Simulation summary

Q: What does optB86b-vdW give for two WSSe layers sliding from AbA BcB to AbA CaC stacking, the top one S-W-Se and the bottom one Se-W-S from below (layers pressed together at 2 GPa, registry given from bottom to top, anions as capital letters) (remark: the same calculation in r2SCAN+rVV10 missed its lab check; sensitive to the choice of valence shells)?
A: The shear soliton width (Frenkel-Kontorova model) is 3.13 nm.